Simulation summary

Formula, Case, Functional, Remark, Zero-point correction to the co-adsorption energy of both molecules before reaction [eV], Zero-point correction to the reaction energy (from the separated reactants to the separated products) [eV]
hydroxylated In₂O₃(111) (bixbyite) carrying 3.4 bridging OH groups per nm², "etch step *In + *OH + HF(g) + H2O(g) → *In-F + H2O(g) + H2O(g) (HF turning OH into H2O, with H2O as the proton's relay), 1.78 nm² cell", r2SCAN+rVV10, -, 0.20, 0.02
"GaN(10-10), with one F on each top Ga and one H on each top N", "etch step *GaF + *NH + HF(g) + H2O(g) → *GaF-F + *NH-H + H2O(g) (HF splitting its H-F bond over GaF and NH, with H2O as the proton's relay), 0.99 nm² cell", r2SCAN+rVV10, -, 0.18, 0.12
noncrystalline SiO₂ surface with 4.1 OH per 100 Å², "etch step (*O)Si(OH)3 + H2O(g) + H2O(g) → *OH + H2O(g) + Si(OH)4(g) (H2O breaking the last Si-O back bond, with a second H2O as the proton's relay; once the site has reacted with 2 H2O), at the Si that starts bonded to O at 1.62, O at 1.63, O at 1.63 and O at 1.63 Å, whose 1.63 Å bond breaks, 1.45 nm² cell", r2SCAN+rVV10, "one patch of a glass that a learned potential made; one site of one small amorphous model; the surface is metastable, as it has a lower form", 0.22, 0.00